First-principles data

Cu3In2AlO6 (space group C2/m), (100) surface, 5.1 Å film by r²SCAN+rVV10 → electron affinity 4.3 eV
B1 PbS, (110) slab, 12.5 Å film by HSE06@PBE → electron affinity 3.3 eV [experiment: PbS (Fm-3m): electron affinity = 4.6 eV (300 K)]